DFT results

Within r²SCAN, Au substituting for Cu in PtCuZn3 in C2/c (1 in 6) is found to have an electronic DOS in a window of about ±0.4 eV centered on the Fermi energy of 0.272 states/eV per atom.